Task: estimate the HSE06 result for KO3 (space group P21) (remark: doubtful: differences from other cells or methods may come from unequal k-meshes, smearings or other settings; without LO-TO splitting).
Answer: top optical phonon 1143 cm⁻¹

Q: What does PBEsol give for Ge3P2As (space group C2/m) (remark: without LO-TO splitting)?
A: The top optical phonon is 349 cm⁻¹.

Task: estimate the PBEsol result for BaHfIrAl (space group F-43m) (remark: without LO-TO splitting).
Answer: top optical phonon 238 cm⁻¹

Q: What does MACE-MPA-0 (machine-learned potential) give for SrCu2O3 (space group Pmmn) (-1.5% strain applied along the [001] axis) (remark: without LO-TO splitting)?
A: The top optical phonon is 558 cm⁻¹.

Q: What does MACE-MPA-0 (machine-learned potential) give for CsLiCdO2 (space group C2/m) (remark: without LO-TO splitting)?
A: The top optical phonon is 459 cm⁻¹.

Q: What does PBEsol give for Cs5F4Cl (space group C2/m) ([100]–[010] shear strain: +3.38%) (remark: without LO-TO splitting)?
A: The top optical phonon is 199 cm⁻¹.

Task: estimate the r2SCAN result for Gd3GaO (space group Pm-3m) (-2.4% strain applied along the [001] axis) (remark: not the ground state; without LO-TO splitting).
Answer: top optical phonon 409 cm⁻¹

Task: estimate the PET-OMAD-S (machine-learned potential) result for InAlSn2 (space group P4/mmm) (remark: doubtful: it relaxed to a cell whose proportions differ from the given one's by over 8%; without LO-TO splitting).
Answer: top optical phonon 199 cm⁻¹